Simulation summary

[DFT (r2SCAN)] Sc2Co3Sn (P63/mmc, #194): calculated electronic band gap Eg with SOC included = 0.00 eV
[DFT (r2SCAN)] CuAg3Au2 (P-1): calculated electronic band gap Eg with SOC included = 0.00 eV
[DFT (r2SCAN)] Y5Pd2Au (I4/mcm, #140): calculated electronic band gap Eg with SOC included = 0.00 eV
[DFT (r2SCAN)] Ni3Pt7 (P-1, #2): calculated electronic band gap Eg with SOC included = 0.00 eV
[DFT (r2SCAN)] Ba2Pt2In (Immm, #71): calculated electronic band gap Eg with SOC included = 0.00 eV
[DFT (r2SCAN)] MgHf2Nb3N6 (C2/m, #12): calculated electronic band gap Eg with SOC included = 0.00 eV
[DFT (r2SCAN)] LiRhSn4 (I4/mcm, #140): calculated electronic band gap Eg with SOC included = 0.00 eV
[DFT (r2SCAN)] MgHf4Co5 (P4/mmm, #123): calculated electronic band gap Eg with SOC included = 0.00 eV
[DFT (r2SCAN)] MgTiPt2 (P4/mmm, #123): calculated electronic band gap Eg with SOC included = 0.00 eV
[DFT (r2SCAN)] Fr2Tl2Pb (C2/c, #15): calculated electronic band gap Eg with SOC included = 0.00 eV
[DFT (r2SCAN)] TlPdTeO6 (P-31c, #163): calculated electronic band gap Eg with SOC included = 0.00 eV
[DFT (r2SCAN)] MgNbIr2 (P4/mmm, #123): calculated electronic band gap Eg with SOC included = 0.00 eV
[hybrid DFT (HSE06)] LiBa4Sb3O12 (Im-3m, #229): calculated electronic band gap Eg with SOC included = 3.51 eV
[r2SCAN+rVV10] Y6ScTe8 (Fm-3m): calculated electronic band gap Eg with SOC included = 0.00 eV
[DFT (r2SCAN)] LiSr2Pb2 (C2/m): calculated electronic band gap Eg with SOC included = 0.00 eV
[DFT (r2SCAN)] Au7InAl2 (I4/mmm, #139): calculated electronic band gap Eg with SOC included = 0.00 eV